DFT results

Q: What does HSE06 give for a manganese interstitial (Mn_i) in silicon (charge +1, spin 2, about C3v symmetry, nucleus: Si with 4 Si at 2.35 to 2.36 Å, 4.53 Å from the atom with the most spin, mean of 6 alike) (remark: the isotropic part lacks core polarization)?
A: The ²⁹Si a_iso is -2.31 MHz and the ²⁹Si anisotropic HFCC A_aniso (A∥ = A_iso + 2A_aniso) is -0.29 MHz.